Simulation summary

## N migration along the Σ9 (114)[1-10] symmetric tilt GB of bcc Mo
r2SCAN results
remark: this method missed its lab check
migration barrier of the interstitial N (along [1-10]): 1.31 eV
migration barrier of the interstitial N (along [22-1]): 2.92 eV

## N diffusion along the Σ13 (320)[001] symmetric tilt grain boundary in fcc Cu
PBEsol results
remark: the same calculation in r2SCAN missed its lab check
migration barrier of the interstitial N (along [001]): 0.70 eV
migration barrier of the interstitial N (along [2-30]): 1.34 eV

## N diffusion along the coincidence interface of Cu(111) with bcc Ta(110), 14:10 surface unit cells, twist angle 10.2°, in-plane strain in Ta of 3.1% and -2.7%
PBEsol results
remark: the same calculation in r2SCAN missed its lab check; an idealized interface; the defect probably lies lower away from the interface
migration barrier of the interstitial N (along [-101]): 1.47 eV
migration barrier of the interstitial N (along [1-21]): 1.47 eV